First-principles data

Sr2Pd4BiAsP2 (Amm2) was studied in DFT (PBEsol), where its DOS within ~0.4 eV of E_F equals 0.398 states/eV per atom and its energy relative to the composition-weighted average of SrPd₂AsP and SrPd₂BiP in their I4mm forms equals -1.313 meV/atom.
Within DFT (PBE), a neutral O interstitial (Oᵢ) in MoN (#194) (calculated in a cell of 32 atoms) is found to have a DOS within ~0.4 eV of E_F of 0.416 states/eV per atom.